compound	symmetry	theory	remark	result
InGa5Sb6	P31m	PET-OMAD-S (machine-learned potential)	-	C44 21.08 GPa; Poisson's ratio νH in the Hill approximation 0.280; Vickers hardness HV from an empirical formula 3.674 GPa; longitudinal wave velocity of the polycrystalline aggregate 3.769 km s⁻¹; transverse acoustic velocity vT in polycrystalline form 2.083 km s⁻¹; elastic Debye temperature θD 223.7 K
MgSnCl6	R-3	SevenNet-l3i5 (machine-learned potential)	-	C44 21.20 GPa; Poisson's ratio νH in the Hill approximation 0.232; longitudinal wave velocity of the polycrystalline aggregate 4.035 km s⁻¹; transverse acoustic velocity vT in polycrystalline form 2.383 km s⁻¹; elastic Debye temperature θD 270.6 K
CuHg2AlSe4	I-42m, #121	GGA-PBEsol	-	C44 27.56 GPa; Poisson's ratio νH in the Hill approximation 0.353; longitudinal wave velocity of the polycrystalline aggregate 3.585 km s⁻¹; transverse acoustic velocity vT in polycrystalline form 1.707 km s⁻¹; elastic Debye temperature θD 196.1 K
BaTl2As2	R-3m, #166	GGA-PBEsol	-	C44 21.81 GPa; Poisson's ratio νH in the Hill approximation 0.268; longitudinal wave velocity of the polycrystalline aggregate 3.043 km s⁻¹; transverse acoustic velocity vT in polycrystalline form 1.714 km s⁻¹; elastic Debye temperature θD 180.6 K
BaYTe2	P4/mmm, #123	MACE-MPA-0 (machine-learned potential)	-	C44 15.65 GPa; Poisson's ratio νH in the Hill approximation 0.267; longitudinal wave velocity of the polycrystalline aggregate 3.713 km s⁻¹; transverse acoustic velocity vT in polycrystalline form 2.094 km s⁻¹; elastic Debye temperature θD 209.4 K
NbWMo2	P4/mmm, #123	MACE-MPA-0 (machine-learned potential)	-	C44 89.38 GPa; Poisson's ratio νH in the Hill approximation 0.325; longitudinal wave velocity of the polycrystalline aggregate 6.212 km s⁻¹; transverse acoustic velocity vT in polycrystalline form 3.162 km s⁻¹; elastic Debye temperature θD 414.8 K
Sc3N2	P-3m1, #164	PET-OMat-S (machine-learned potential)	-	C44 36.09 GPa; Poisson's ratio νH in the Hill approximation 0.263; longitudinal wave velocity of the polycrystalline aggregate 7.405 km s⁻¹; transverse acoustic velocity vT in polycrystalline form 4.202 km s⁻¹; elastic Debye temperature θD 573.5 K
full-Heusler HfPd2Sn	-	HSE	-	C44 76.29 GPa; Poisson's ratio νH in the Hill approximation 0.429
HfNiC	P-62m	SevenNet-l3i5 (machine-learned potential)	-	C44 110.3 GPa; Poisson's ratio νH in the Hill approximation 0.396; longitudinal wave velocity of the polycrystalline aggregate 5.364 km s⁻¹; transverse acoustic velocity vT in polycrystalline form 2.227 km s⁻¹; elastic Debye temperature θD 333.6 K
Lu2SiSe	P4/mmm, #123	PET-OMat-S (machine-learned potential)	-	C44 34.71 GPa; Poisson's ratio νH in the Hill approximation 0.289; longitudinal wave velocity of the polycrystalline aggregate 3.882 km s⁻¹; transverse acoustic velocity vT in polycrystalline form 2.114 km s⁻¹; elastic Debye temperature θD 247.3 K
Sc2SeP	R-3m, #166	MACE-MPA-0 (machine-learned potential)	-	C44 66.36 GPa; Poisson's ratio νH in the Hill approximation 0.204; longitudinal wave velocity of the polycrystalline aggregate 6.110 km s⁻¹; transverse acoustic velocity vT in polycrystalline form 3.724 km s⁻¹; elastic Debye temperature θD 454.0 K
Sc3Au2Rh	P4/mmm, #123	SevenNet-0 (machine-learned potential)	-	C44 22.33 GPa; Poisson's ratio νH in the Hill approximation 0.438; longitudinal wave velocity of the polycrystalline aggregate 3.796 km s⁻¹; transverse acoustic velocity vT in polycrystalline form 1.257 km s⁻¹; elastic Debye temperature θD 159.7 K
LiCo2IO6	R3, #146	SevenNet-0 (machine-learned potential)	doubtful: it relaxed to a cell whose proportions differ from the given one's by over 8%	C44 13.83 GPa; Poisson's ratio νH in the Hill approximation 0.359; longitudinal wave velocity of the polycrystalline aggregate 4.570 km s⁻¹; transverse acoustic velocity vT in polycrystalline form 2.143 km s⁻¹; elastic Debye temperature θD 322.6 K
Ga4AlP5	R3m	PET-MAD-S 1.6+D3(BJ) (machine-learned potential)	-	C44 43.42 GPa; Poisson's ratio νH in the Hill approximation 0.247; Vickers hardness HV from an empirical formula 7.498 GPa; longitudinal wave velocity of the polycrystalline aggregate 6.217 km s⁻¹; transverse acoustic velocity vT in polycrystalline form 3.602 km s⁻¹; elastic Debye temperature θD 438.5 K
BaNi3	R-3m, #166	PET-OMat-S (machine-learned potential)	-	C44 10.23 GPa; Poisson's ratio νH in the Hill approximation 0.313
ordered Mg1.5Zn0.5SnO4	R-3m, #166	SevenNet-l3i5 (machine-learned potential)	-	C44 49.12 GPa; Poisson's ratio νH in the Hill approximation 0.320; longitudinal wave velocity of the polycrystalline aggregate 6.461 km s⁻¹; transverse acoustic velocity vT in polycrystalline form 3.324 km s⁻¹; elastic Debye temperature θD 487.5 K
Ag2HgSnSe4	I-42m	LDA	-	C44 21.72 GPa; frequency of the highest optical mode at Γ in the computed cell 223.1 cm^-1; Poisson's ratio νH in the Hill approximation 0.386; longitudinal wave velocity of the polycrystalline aggregate 3.444 km s⁻¹; transverse acoustic velocity vT in polycrystalline form 1.484 km s⁻¹; elastic Debye temperature θD 167.2 K
AlGa2PBi2	I-4m2, #119	SevenNet-l3i5 (machine-learned potential)	-	C44 23.24 GPa; Poisson's ratio νH in the Hill approximation 0.333; longitudinal wave velocity of the polycrystalline aggregate 3.378 km s⁻¹; transverse acoustic velocity vT in polycrystalline form 1.691 km s⁻¹; elastic Debye temperature θD 185.0 K
Zr3CuPtNiAl3	P-6, #174	MACE-MPA-0 (machine-learned potential)	-	C44 76.94 GPa; Poisson's ratio νH in the Hill approximation 0.332; longitudinal wave velocity of the polycrystalline aggregate 5.158 km s⁻¹; transverse acoustic velocity vT in polycrystalline form 2.587 km s⁻¹; elastic Debye temperature θD 336.9 K
NbNi4	I4/m, #87	PET-OMat-S (machine-learned potential)	-	C44 105.4 GPa; Poisson's ratio νH in the Hill approximation 0.346; longitudinal wave velocity of the polycrystalline aggregate 5.696 km s⁻¹; transverse acoustic velocity vT in polycrystalline form 2.765 km s⁻¹; elastic Debye temperature θD 402.7 K
Al3B3As4Sb2	P3m1	GGA-PBEsol	-	C44 34.50 GPa; Poisson's ratio νH in the Hill approximation 0.284; Vickers hardness HV from an empirical formula 6.111 GPa; longitudinal wave velocity of the polycrystalline aggregate 5.383 km s⁻¹; transverse acoustic velocity vT in polycrystalline form 2.957 km s⁻¹; elastic Debye temperature θD 363.8 K
NdFeSi3	I4mm, #107	SevenNet-0 (machine-learned potential)	-	C44 33.38 GPa; Poisson's ratio νH in the Hill approximation 0.345; longitudinal wave velocity of the polycrystalline aggregate 5.321 km s⁻¹; transverse acoustic velocity vT in polycrystalline form 2.590 km s⁻¹; elastic Debye temperature θD 339.6 K
CaRuPtSi2	I-4m2, #119	MACE-MPA-0 (machine-learned potential)	-	C44 53.48 GPa; Poisson's ratio νH in the Hill approximation 0.298; longitudinal wave velocity of the polycrystalline aggregate 5.112 km s⁻¹; transverse acoustic velocity vT in polycrystalline form 2.743 km s⁻¹; elastic Debye temperature θD 353.9 K
Mg2PbS3	P-3m1	PET-OMAD-S (machine-learned potential)	-	C44 47.77 GPa; Poisson's ratio νH in the Hill approximation 0.242; longitudinal wave velocity of the polycrystalline aggregate 5.018 km s⁻¹; transverse acoustic velocity vT in polycrystalline form 2.926 km s⁻¹; elastic Debye temperature θD 355.6 K
ordered Hg0.75Cd0.25Se0.5Te0.5	R3m, #160	PET-MAD-S 1.6 (machine-learned potential)	-	C44 10.64 GPa; Poisson's ratio νH in the Hill approximation 0.368; longitudinal wave velocity of the polycrystalline aggregate 2.834 km s⁻¹; transverse acoustic velocity vT in polycrystalline form 1.294 km s⁻¹; elastic Debye temperature θD 136.2 K
K2CaPbBr6	R3, #146	PET-OMAD-S (machine-learned potential)	-	C44 11.07 GPa; Poisson's ratio νH in the Hill approximation 0.314; longitudinal wave velocity of the polycrystalline aggregate 2.923 km s⁻¹; transverse acoustic velocity vT in polycrystalline form 1.523 km s⁻¹; elastic Debye temperature θD 154.2 K
NiSnGe	F-43m, #216	GGA-PBEsol	-	C44 24.04 GPa; free-carrier plasma energy averaged over all directions 6.207 eV; ρ0λ averaged over transport directions 10.90 10⁻¹⁶ Ω m²; Poisson's ratio νH in the Hill approximation 0.373; longitudinal wave velocity of the polycrystalline aggregate 4.314 km s⁻¹; transverse acoustic velocity vT in polycrystalline form 1.939 km s⁻¹
ordered Cd0.5Hg0.25Zn0.25Se	R3m, #160	Stillinger-Weber (force field)	-	C44 22.52 GPa; Poisson's ratio νH in the Hill approximation 0.296; longitudinal wave velocity of the polycrystalline aggregate 3.811 km s⁻¹; transverse acoustic velocity vT in polycrystalline form 2.052 km s⁻¹; elastic Debye temperature θD 229.0 K
BaSr3Pd	I4mm	PET-OMat-S (machine-learned potential)	-	C44 6.50 GPa; Poisson's ratio νH in the Hill approximation 0.254; longitudinal wave velocity of the polycrystalline aggregate 2.639 km s⁻¹; transverse acoustic velocity vT in polycrystalline form 1.515 km s⁻¹; elastic Debye temperature θD 137.5 K
CGe2Pb4Si	I-42m, #121	PET-MAD-S 1.6 (machine-learned potential)	-	C44 29.60 GPa; frequency of the highest optical mode at Γ in the computed cell 449.3 cm^-1; mixing energy relative to CGe2Si5 and CGe2Pb5 in the I-42m structure 166.4 meV/atom; Poisson's ratio νH in the Hill approximation 0.303; longitudinal wave velocity of the polycrystalline aggregate 3.319 km s⁻¹; transverse acoustic velocity vT in polycrystalline form 1.766 km s⁻¹
GaGe2P	I-42d	PET-OMat-S (machine-learned potential)	-	C44 49.26 GPa; Poisson's ratio νH in the Hill approximation 0.225; Vickers hardness HV from an empirical formula 6.020 GPa; longitudinal wave velocity of the polycrystalline aggregate 4.986 km s⁻¹; transverse acoustic velocity vT in polycrystalline form 2.971 km s⁻¹; elastic Debye temperature θD 346.3 K
RbAlPH	P6_3mc, #186	PET-OMAD-S (machine-learned potential)	-	C44 24.54 GPa; Poisson's ratio νH in the Hill approximation 0.245; longitudinal wave velocity of the polycrystalline aggregate 5.040 km s⁻¹; transverse acoustic velocity vT in polycrystalline form 2.927 km s⁻¹; elastic Debye temperature θD 349.1 K